First-principles data

[PBEsol] α-cristobalite SiO2(101) with 4.9 single silanols per nm², band of the Si-O stretch of OH bonded to Si (mixed with the bend of OH bonded to Si; motion of the slab's own bonds; the lower in wavenumber of 2 such; 2 modes per cell) at the reacting site before the step O-SiMe3* + SiH(NMe2)3 → O-SiH(NMe2)2* + SiMe3(NMe2) (earlier: SiMe3(NMe2) binds at O-H and loses NMe2 as HNMe2), 1.6 nm² cell (remark: not checked against measurements; rough, from few k-points): IIR per cell (in-plane, x + y) = 300 km/mol